{"formula": "Rb2CrAgH6", "sg": "P-3m1", "xc": "r²SCAN", "principal EFG component Vzz at the Rb site [×10²¹ V/m²]": 4.14, "ηQ(Rb)": 0.00, "modulus of the rubidium nuclear quadrupole coupling e²Qq/h [MHz]": 13.4, "highest Rb NQR frequency [MHz]": 6.68, "principal EFG component Vzz at the Cr site [×10²¹ V/m²]": -0.102, "ηQ(Cr)": 0.01}
{"formula": "orthorhombic Mg3VN3", "sg": "No. 63", "xc": "r²SCAN", "principal EFG component Vzz at the V site [×10²¹ V/m²]": 13.7, "ηQ(V)": 0.56, "modulus of the vanadium nuclear quadrupole coupling e²Qq/h [MHz]": 17.2, "highest V NQR frequency [MHz]": 3.56}
{"formula": "tetragonal La2Ni3GaSi4", "sg": "No. 115", "xc": "r²SCAN", "principal EFG component Vzz at the La site [×10²¹ V/m²]": 6.30, "ηQ(La)": 0.79, "modulus of the lanthanum nuclear quadrupole coupling e²Qq/h [MHz]": 31.4, "highest La NQR frequency [MHz]": 6.28, "principal EFG component Vzz at the Ga site [×10²¹ V/m²]": -4.94, "ηQ(Ga)": 0.00}
{"formula": "Sr2GdTaO6", "sg": "C2/m", "xc": "r²SCAN", "principal EFG component Vzz at the Sr site [×10²¹ V/m²]": -5.42, "ηQ(Sr)": 0.59, "modulus of the strontium nuclear quadrupole coupling e²Qq/h [MHz]": 39.9, "highest Sr NQR frequency [MHz]": 6.47, "principal EFG component Vzz at the Gd site [×10²¹ V/m²]": -7.36, "ηQ(Gd)": 0.25}
{"formula": "tetragonal Ti8CN4", "sg": "No. 115", "xc": "r²SCAN", "principal EFG component Vzz at the C site [×10²¹ V/m²]": 0.76, "ηQ(C)": 0.00}
{"formula": "orthorhombic SrAu3", "sg": "No. 47", "xc": "r²SCAN", "principal EFG component Vzz at the Sr site [×10²¹ V/m²]": 1.93, "ηQ(Sr)": 0.07, "modulus of the strontium nuclear quadrupole coupling e²Qq/h [MHz]": 14.2, "highest Sr NQR frequency [MHz]": 2.37}
{"formula": "CuCrRuO6", "sg": "Cc", "xc": "r2SCAN+U", "principal EFG component Vzz at the Cu site [×10²¹ V/m²]": -16.8, "ηQ(Cu)": 0.19, "modulus of the copper nuclear quadrupole coupling e²Qq/h [MHz]": 89.5, "highest Cu NQR frequency [MHz]": 45.0, "principal EFG component Vzz at the Cr site [×10²¹ V/m²]": -3.52, "ηQ(Cr)": 0.15}
{"formula": "TaV2Ga2", "sg": "P4/mbm", "xc": "r²SCAN", "principal EFG component Vzz at the Ta site [×10²¹ V/m²]": -3.88, "ηQ(Ta)": 0.22, "modulus of the tantalum nuclear quadrupole coupling e²Qq/h [MHz]": 297, "highest Ta NQR frequency [MHz]": 63.4, "principal EFG component Vzz at the V site [×10²¹ V/m²]": 2.39, "ηQ(V)": 0.72}
{"formula": "monoclinic Ca4AsAt5", "sg": "No. 12", "xc": "r2SCAN+rVV10", "principal EFG component Vzz at the As site [×10²¹ V/m²]": -0.91, "ηQ(As)": 0.22, "modulus of the arsenic nuclear quadrupole coupling e²Qq/h [MHz]": 6.83, "highest As NQR frequency [MHz]": 3.44}
{"formula": "tetragonal Zr8Pd3Zn", "sg": "No. 123", "xc": "r²SCAN", "principal EFG component Vzz at the Zn site [×10²¹ V/m²]": -1.40, "ηQ(Zn)": 0.00, "modulus of the zinc nuclear quadrupole coupling e²Qq/h [MHz]": 4.14, "highest Zn NQR frequency [MHz]": 1.24}
{"formula": "tetragonal La2Cu2Al", "sg": "No. 127", "xc": "r²SCAN", "principal EFG component Vzz at the La site [×10²¹ V/m²]": 4.42, "ηQ(La)": 0.47, "modulus of the lanthanum nuclear quadrupole coupling e²Qq/h [MHz]": 22.0, "highest La NQR frequency [MHz]": 4.61, "principal EFG component Vzz at the Cu site [×10²¹ V/m²]": 6.65, "ηQ(Cu)": 0.16}
{"formula": "triclinic Zn4In2Ga5", "sg": "No. 2", "xc": "r²SCAN", "principal EFG component Vzz at the In site [×10²¹ V/m²]": -5.18, "ηQ(In)": 0.68, "modulus of the indium nuclear quadrupole coupling e²Qq/h [MHz]": 96.7, "highest In NQR frequency [MHz]": 15.5}